Q: What does r²SCAN give for CsRbCd2Al2Te6 (space group C2/c, #15)?
A: The G-modulus is 9 GPa and the Young's modulus E is 25 GPa.

Q: What does r²SCAN give for 24R-SiC?
A: The G-modulus is 203 GPa and the Young's modulus E is 469 GPa.
In the lab, SiC (hexagonal (α)) shows a shear modulus of 192 GPa (ceramic, 293 K, high purity, hot-pressed powder). In the lab, SiC (α, P63mc) shows a Young's modulus of 414 GPa (ceramic).

Q: What does r²SCAN give for Ti2Ag5B2 (space group P-3m1)?
A: The G-modulus is 56 GPa and the Young's modulus E is 146 GPa.

Task: estimate the r²SCAN result for ScMo2O6N (space group Pa-3, #205).
Answer: G-modulus 27 GPa and Young's modulus E 70 GPa

Q: What does r²SCAN+rVV10 give for AgCuHgZnBr6 (space group C2, #5)?
A: The G-modulus is 8 GPa and the Young's modulus E is 22 GPa.

Q: What does r²SCAN give for Mn2Co4InSn (space group R-3m, #166)?
A: The G-modulus is 83 GPa and the Young's modulus E is 209 GPa.

Q: What does r²SCAN+rVV10 give for Y4BiPdTe3 (space group R3m, #160)?
A: The G-modulus is 23 GPa and the Young's modulus E is 63 GPa.

Q: What does r²SCAN give for hexagonal YAlO3 (space group P63/mmc)?
A: The G-modulus is 90 GPa and the Young's modulus E is 233 GPa.